Simulation summary

| Compound | Symmetry | System | Method | Remark | Result |
|---|---|---|---|---|---|
| Zn(N3)2 | P21/c | Ga on Zn's site | the study of a defect in HSE06 (with r²SCAN+rVV10's lattice and size correction) | - | acceptor transition level of the defect above the valence band maximum (HSE06) 3.39 eV; depth of the deepest CTL from the closest band edge (HSE06 hybrid functional) 1.58 eV; HSE06 dopant donor ionization energy EC − ED 1.58 eV |
| CoAu7Bi4Sb12 | R-3 | (0001) surface, no spin | r²SCAN | perhaps lowered by a distortion | surface energy 0.51 J/m² |
| Ca2La2NiO6(O2) | P2_1/c | - | HSE06 | - | calculated E_gap 2.76 eV |
| NaCu5S3 | C2/c | - | r²SCAN | - | V/N 16.4 Å³ per atom |
| Th2Ta4Al7 | R-3m | - | r²SCAN | - | V/N 18.6 Å³ per atom |
| Ca4Ga6O12(O2) | Fmm2 | - | HSE06 | - | V/N 15.8 Å³ per atom |
| Ni2Pd3Pt5 | P4/mmm | H in an interstitial position (H_i) | r²SCAN | - | E_bind (single H interstitial) 0.04 eV; relaxation volume of one H interstitial 2.4 Å³; Δμ_tot of the cell upon incorporation of a single H atom -1 μ_B; drop in the cell's total magnetization with one H atom added 1.00 μ_B |
| RbBa2YTe4 | Cmmm | - | HSE06 | - | calculated smallest valence-to-conduction band separation at the same k-point 2.15 eV; calculated Eg (with SOC) 1.88 eV |
| BaCaPd4Si4 | Pmma | (001) surface, another cut | r²SCAN | - | surface energy 0.89 J/m² |
| FeV3N4 | P6_3/mmc | (10-10) surface plane | r²SCAN | - | surface energy 2.68 J/m² |
| Sn3GeSe4 | Pmc2_1 | NM calculation | r²SCAN+rVV10 | - | V/N 26.4 Å³ per atom |
| ScIn2Se4 | R-3m | - | vdW-DF-cx | - | calculated E_gap 0.00 eV |